Calculated properties

Formula	Symmetry	Method	Remark	ΔH_mix relative to CdHg3Te4 (Pmn21) and ZnHg3Te4 (Pmn21) [meV/atom]
monoclinic ZnCdHg6Te8 (zinc cadmium mercury telluride)	Pm, no. 6	SCAN0	doubtful: it includes the strain energy of another functional's geometry	2.079